DFT results

According to r²SCAN, BaCu5As3 in Cmcm, No. 63 has a V/N of 17 Å³ per atom. According to r²SCAN, Mg2Al4ZrSiN8 in P1, No. 1 has a density ρ of 3.58 g cm⁻³ and an E_coh of 5.64 eV/atom. According to r²SCAN, Sr5VSb4 in P-6m2, No. 187 has a maximum magnetic moment on an individual atom of 2.98 Bohr magnetons, a Js of 0.00 T, an absolute value of the spin polarization at EF of 0.00 % and an energy of the lowest non-ferromagnetic order relative to the ferromagnetic state of -5 meV per magnetic atom. According to r2SCAN+U+rVV10, CuSiO3 in P4/m has a maximum magnetic moment on an individual atom of 0.74 Bohr magnetons, a Js of 0.00 T and an energy of the lowest non-ferromagnetic order relative to the ferromagnetic state of -2 meV per magnetic atom. At the r2SCAN+U level, Cu2MnFeO4 in P-1, No. 2 shows a bulk modulus B0 of 149 GPa. At the r2SCAN+rVV10 level, In2SbSe5 in C2/m shows an enthalpy of formation of -0.5 eV/atom. According to r2SCAN+rVV10, ZnRh2SiS6 in I41/amd has a magnetization M of 0.0 μ_B/atom. At the r²SCAN level, Eu3Dy2Si3 in P4/mbm, No. 127 (remark: 4f levels left out) shows a theoretical bandgap energy of 0.0 eV.